First-principles data

monoclinic Ba2Ge2Si (C2/m) by r2SCAN -> states at the Fermi level 0.33 per eV per atom
orthorhombic ZnIrNi14 (Amm2) by r2SCAN -> states at the Fermi level 1.13 per eV per atom
La8In3 (C2/m) by r2SCAN -> states at the Fermi level 1.00 per eV per atom
tetragonal Zn2Ni3Mo (P4/mmm) by r2SCAN -> states at the Fermi level 0.54 per eV per atom
ScGa7 (Fm-3m) by r2SCAN -> states at the Fermi level 0.53 per eV per atom
hexagonal Sn6SrBa (P-6m2) by r2SCAN -> states at the Fermi level 0.37 per eV per atom
monoclinic Pt2IrRhLa8 (P2/m) by r2SCAN -> states at the Fermi level 0.76 per eV per atom
tetragonal Sn2Ir2La (I4/mmm) by r2SCAN -> states at the Fermi level 0.68 per eV per atom
orthorhombic Pt5PdHf2 (Pbam) by r2SCAN -> states at the Fermi level 0.059 per eV per atom
Ni5Al (Cmmm) by r2SCAN -> states at the Fermi level 0.65 per eV per atom
tetragonal Pt2RhTi (P4/mmm) by r2SCAN -> states at the Fermi level 0.65 per eV per atom
Sc6As2PS3 (C2/m) by r2SCAN -> states at the Fermi level 0.37 per eV per atom
ScMgIr2 (P4/mmm) by r2SCAN -> states at the Fermi level 0.32 per eV per atom
tetragonal Sn2InZr (P4/mmm) by r2SCAN -> states at the Fermi level 0.52 per eV per atom
monoclinic Y6Sb2AsTe3 (C2/m) by r²SCAN+rVV10 -> states at the Fermi level 0.34 per eV per atom
orthorhombic Ga3CuMg2 (Pmm2) by r2SCAN -> states at the Fermi level 0.29 per eV per atom
tetragonal AlGa10ZnHf4 (P4mm) by r2SCAN -> states at the Fermi level 0.21 per eV per atom
orthorhombic Zn3NiSr4 (Pmm2) by r2SCAN -> states at the Fermi level 0.66 per eV per atom
tetragonal PdFe2Hf3 (P4/mmm) by r2SCAN -> states at the Fermi level 0.50 per eV per atom
Y3RuAg2 (P4/mmm) by r2SCAN -> states at the Fermi level 0.62 per eV per atom
hexagonal Nb4InS8 (P6_3/mmc) by r2SCAN -> states at the Fermi level 0.30 per eV per atom
orthorhombic AuPdLa2 (Pmc2_1) by r2SCAN -> states at the Fermi level 0.84 per eV per atom
monoclinic Ga4Pt7Y3 (C2/m) by r2SCAN -> states at the Fermi level 0.39 per eV per atom
monoclinic Ni8V2Ge (C2/m) by r2SCAN -> states at the Fermi level 0.79 per eV per atom